Simulation summary

[DFT (r2SCAN)] wurtzite cadmium monosulfide, Cu replacing Cd, substitution level 1/18: lattice parameter a = 4.129 Å, c-axis length = 6.746 Å, doped-site bond distance d_avg, averaged over the 4 nearest neighbours = 2.323 Å, per-atom volume change ΔV/V0 = -1.948 %
[DFT (r2SCAN)] Ca5In2 [C2/c], Hg substituting for In, 1 in 8 (remark: doubtful: a label or description may not fit the structure that was computed): lattice parameter a = 10.72 Å
[DFT (r2SCAN)] hexagonal BeNaP [#187], In replacing Be, substitution level 1/12: lattice parameter a = 3.714 Å, c-axis length = 4.481 Å, doped-site bond distance d_avg, averaged over the 3 nearest neighbours = 2.424 Å, per-atom volume change ΔV/V0 = 3.326 %
[DFT (r2SCAN)] cubic SnRhMnTi [#216], Cd replacing Mn, substitution level 1/8 (remark: doubtful: the cells may be in different spin or electronic states, so their differences needn't come from the stated change): lattice parameter a = 6.361 Å, doped-site bond distance d_avg, averaged over the 8 nearest neighbours = 2.823 Å, per-atom volume change ΔV/V0 = 9.410 %
[DFT (PBEsol)] trigonal AgRuF6 [#163], O replacing F, dopant: O, 8.33%: lattice parameter a = 5.199 Å, c-axis length = 9.885 Å, mean dopant–nearest-neighbour distance = 1.688 Å, per-atom volume change ΔV/V0 = -4.774 %
[hybrid DFT (HSE06)] monoclinic TiAg2BaF8 [#10]: lattice parameter a = 4.598 Å, lattice constant b = 7.610 Å, c-axis length = 5.720 Å
[DFT (PBEsol)] MnCoPd3Ni3 [P4mm], Ti substituting for Mn, 1 in 4: lattice parameter a = 3.702 Å, c-axis length = 7.250 Å, doped-site bond distance d_avg, averaged over the 12 nearest neighbours = 2.581 Å, per-atom volume change ΔV/V0 = 0.214 %
[DFT (r2SCAN)] rhombohedral Ag7Pd2Ca3 [#166], Co replacing Pd, dopant: Co, 25% (remark: doubtful: the cells may be in different spin or electronic states, so their differences needn't come from the stated change): lattice parameter a = 5.564 Å, c-axis length = 27.46 Å, doped-site bond distance d_avg, averaged over the 6 nearest neighbours = 2.729 Å, per-atom volume change ΔV/V0 = -0.288 %